Q: What does ωB97M(2)//PBE0-D3(BJ) give for the gas-phase reaction PtI → Pt + I (remark: not checked against measurements; spin-orbit coupling is treated only roughly; a ground state's spin is unsure; the program warned about an electronic state)?
A: The BDE at 298 K is 232.6 kJ/mol.

Q: What does r2SCAN-D4//PBE0-D3(BJ) give for the gas-phase reaction Cr(vtms)(CO)5 → Cr(vtms)(CO)4 + CO (vtms: vinyltrimethylsilane) (remark: this method missed its lab check)?
A: The BDE at 298 K is 138.9 kJ/mol.